First-principles data

We ran DFT-r2SCAN on substitutional Be on the C site (BeC) in Si2CN4 (Aea2) (remark: the spin is unsure; this charge state isn't settled) and found that its local moment on the Be atom (charge +3, in its PAW sphere) is 0.06 μB, its local moment on the Be atom (charge 0, in its PAW sphere) is -0.04 μB and its local moment on the Be atom (charge -1, in its PAW sphere) is -0.05 μB.